Mg2FeOsO6 [R3]
functional: r2SCAN+U
magnetisation: 0.22 T

Fe3VO6 [P1]
functional: r2SCAN+U
remark: the magnetic order is undecided
magnetisation: 0.00 T
lead of parallel spins over the best other order: -188 meV per magnetic atom

Rh2Pt7B [P6_3/mmc]
functional: r²SCAN
magnetisation: 0.18 T
size of the spin polarisation at Fermi level: 13 %
lead of parallel spins over the best other order: 1 meV per magnetic atom

LiMn2O4 [P2/m]
functional: r2SCAN+U
remark: the magnetic order is undecided
magnetisation: 1.08 T
lead of parallel spins over the best other order: -0.3 meV per magnetic atom